rhombohedral PdGeF6 in R-3, rhombohedral by r²SCAN (remark: without LO-TO splitting) → highest zone-center phonon frequency 639 cm-1